Calculated properties

When BeCd3Te2Se2 [Cmm2] is calculated with WC (remark: doubtful: it includes the strain energy of another functional's geometry), the formation energy referenced to the P-43m phases of BeCd3Se4 and BeCd3Te4 is 19.04 meV atom⁻¹.